First-principles data

Compound, Symmetry, System, Theory, Remark, Energy relative to the R3 order with 25% unlike pairs [meV/atom]
Ga2InScO6, #146, ordered R3 structure with 100% unlike-atom pairs, revPBE, doubtful: it includes the strain energy of another functional's geometry, 3.958
Mg2GeSiO6, #146, ordered R3 structure with 75% unlike-atom pairs, rigid-ion Morse (force field), -, 52.73
InGaAl2O6, R3, R3 order with 88% unlike pairs, SevenNet-l3i5 (machine-learned potential), -, 14.68
NbTaLi2O6, #146, ordered R3 structure with 100% unlike-atom pairs, DFT-PBE, -, -29.30